## Li3Y7Ge2S8 (P1)
DFT (r2SCAN) results
Debye mean of the sound speeds: 3.52 km/s
highest sound speed in any direction: 5.61 km/s
lowest sound speed in any direction: 2.98 km/s
acoustic impedance of a polycrystal: 20.9 MRayl
least lattice thermal conductivity at 300 K by Cahill's model: 0.75 W/(m K)